polar o-Hf0.5Zr0.5O2 with 6.25% of the cations replaced by Lu and 1.56% of the O sites left vacant as compensation, fully relaxed Hf15Zr15Lu2O63 supercell, one special quasi-random structure by HSE06 (remark: not checked against measurements) => polycrystalline bulk modulus in the Hill approximation 210 GPa, G_VRH 105 GPa
the reaction Ni(acac)2* → Ni(CH3C(O)CC(CH3)O)(acac)* + H* on Al/Ni-terminated NiAl(110) precovered with 7.3 CH3 per nm², 1.64 nm² cell, acac: acetylacetonate by RPBE//rev-vdW-DF2 (remark: the reactant is unbound in this method, so this means little) => intrinsic activation energy of the surface step, from the adsorbed reactant 3.76 eV
γ′-Pt3Al, cell and coordinates from the r²SCAN meta-GGA by HSE06 + Boltzmann transport with a constant mean free path (remark: the same calculation in r2SCAN missed its lab check; the lattice has imaginary phonons at 295 K in one or more functionals) => ordinary low-field Hall coefficient R_H at 295 K (negative for electrons) 1.96 ×10⁻¹⁰ m³/C
titanium disilicide (No. 70), free-standing (001) nanofilm (thickness 1.07 nm), axes a, b, c in increasing length, film of 5 atomic layers with an ordered O adsorbate layer of 5.1 atoms per nm² on top, conduction along [1-10] at 300 K by PBEsol on rescaled r2SCAN geometries (remark: not checked against measurements; for the clean film: functionals differ widely on its moments) => ballistic conductance relative to the clean film along the same crystal direction 1.11
bare Mo(110), reaction [CH3S]* + MoO2Cl2 → Cl* + [CH3S]MoO2Cl at a full inhibitor layer of methanethiol (bound by MeSH → CH3S* + ½ H2; 7.8 per nm²), 1.54 nm² cell by r2SCAN+rVV10 (remark: not checked against measurements) => reaction energy with the products still adsorbed, referenced to the separated reactants -0.72 eV, reaction energy to the fully separated products, referenced to the separated reactants 0.35 eV
Na2Au (No. 140), cell and coordinates from the r²SCAN meta-GGA by r2SCAN with spin–orbit coupling + Boltzmann transport with a constant mean free path (remark: the same calculation in r2SCAN missed its lab check; a component's sign depends on the scattering that is assumed; so anisotropic that a polycrystal's value can lie far from the mean) => ordinary Hall effect (OHE) coefficient in a weak a-axis magnetic field at 295 K (negative for electrons) -2.07 ×10⁻¹⁰ m³/C, R_H (ordinary, B → 0, B ∥ c, T = 295 K, negative if electron-like) -0.501 ×10⁻¹⁰ m³/C, directional mean of the ordinary Hall coefficient for ω_cτ ≪ 1 at 295 K (R_H < 0 for electrons) -1.55 ×10⁻¹⁰ m³/C
neutral Li atom interacting with a neutral Mn atom in vacuum, state: lowest found, energy reference: free atoms by scalar-relativistic ωB97M-V (remark: not checked against measurements) => pair interaction energy at an interatomic distance of 1.3 Å 5.966 eV, pair interaction energy at an interatomic distance of 1.4 Å 4.424 eV, pair interaction energy at an interatomic distance of 1.5 Å 3.321 eV, pair interaction energy at an interatomic distance of 1.6 Å 2.498 eV, pair interaction energy at an interatomic distance of 1.8 Å 1.394 eV, pair interaction energy at an interatomic distance of 2 Å 0.775 eV
amorphous Al2O3 with 7.2 OH/nm², MoO2Cl2 adsorbed on a full inhibitor layer of phenol (bound by phenol + OH* → C6H5O* + H2O; 3.6 per nm²), less one molecule per cell,, 1.11 nm² surface unit cell by optB88-vdW//r2SCAN+rVV10 (remark: not checked against measurements; one patch of a glass that a learned potential made; the slab has a lower form) => molecular adsorption energy (negative if bound) -1.25 eV
the aqueous cleavage of the Si-N bond of SiF3-NHSiH3 (a cluster model of silicon nitride) by HF with acetic acid, 3 further explicit waters, etchant at 1 mol/L, its parts already together, associative path by r2SCAN-D4/SMD//B3LYP-D4 (remark: this method missed its lab check; ωB97M-V's Si-N barriers are far below those from measured etch rates) => free energy of activation ΔG_act (25 °C, max. rise from reactants or any prior minimum) 36.9 kJ/mol, common logarithm of the transition-state theory (TST) rate per bond per second with 1 molar pre-associated etchant at 25 °C 6.3
slab model of the antipolar orthorhombic Pbca Hf0.5Zr0.5O2 (010) surface (free-standing, 6 cation layers), 10.0 x 5.2 x 5.1 Å reference cell for hkl, interleaved Hf and Zr planes, top and bottom surfaces each with 2 H2O adsorbed per 51 Å² cell by PBEsol on r2SCAN+rVV10 geometries (remark: not checked against measurements) => ΔE vs. bulk m-phase (P21/c) and free H2O at 0 K 141.0 meV per cation, E(parent bulk) − E(monoclinic P21/c bulk) 40.9 meV per cation
WCl3(ads) → WCl2(ads) + Cl(ads) on Si-terminated tetragonal WSi2(112) by harmonic transition-state theory on RPBE//rev-vdW-DF2 => log10(k_1/s⁻¹), forward step, T = 200 °C 12.7, log10(k_1/s⁻¹), forward step, T = 300 °C 12.6, log10(k_1/s⁻¹), forward step, T = 400 °C 12.6, log10 of the site-normalized backward rate constant in s⁻¹ at unit coverages, 300 °C 7.2
antipolar Pbca phase of ZrO2 with Mg substituted on 6.25% of the cation sites and 3.12% of the O sites vacant for charge compensation, fully relaxed Zr30Mg2O62 supercell, one special quasi-random structure by HSE06 on r2SCAN+rVV10 geometries (remark: not checked against measurements) => ΔE vs. Pca2_1 -3.0 meV per formula unit